Relaxed structures from a DFT study of a free-standing 0.46 nm thick (10-10) film of Al3Ir (P63/mmc); 4 atomic layers, both faces Al-terminated

They can include metastable forms, forms that only their symmetry keeps from distorting, and reference structures, such as a clean host or a free molecule. Many lattices were held, and may come from another functional.

A film (8 Al and 2 Ir atoms), relaxed in PBEsol:
10
Lattice="4.2693 0 0 0 7.7377 0 0 0 18.7" pbc="T T F"
Al 2.144 5.362 7.41
Al 2.143 2.663 7.692
Al 0.009 7.082 8.066
Ir 0.009 1.84 8.789
Al 0.009 4.361 9.184
Al 2.144 0.49 9.47
Ir 2.143 5.709 9.867
Al 2.144 3.211 10.586
Al 0.008 6.528 10.965
Al 0.009 1.489 11.246

A film (8 Al and 2 Ir atoms), relaxed in PBEsol:
10
Lattice="4.2693 0 0 0 7.7377 0 0 0 18.7" pbc="T T F"
Al 2.135 5.803 7.335
Al 2.135 1.934 7.629
Al 0 4.453 8.616
Al 0 7.153 8.616
Ir 0 1.934 8.833
Ir 2.135 5.803 9.867
Al 2.135 0.584 10.084
Al 2.135 3.285 10.084
Al 0 5.803 11.071
Al 0 1.934 11.365

A film (8 Al and 2 Ir atoms), relaxed in r2SCAN:
10
Lattice="4.2693 0 0 0 7.7377 0 0 0 18.7" pbc="T T F"
Al 2.144 5.339 7.371
Al 2.144 2.668 7.704
Al 0.009 7.065 8.147
Ir 0.009 1.859 8.836
Al 0.009 4.374 9.169
Al 2.144 0.505 9.487
Ir 2.144 5.727 9.819
Al 2.143 3.195 10.507
Al 0.009 6.536 10.952
Al 0.009 1.469 11.284
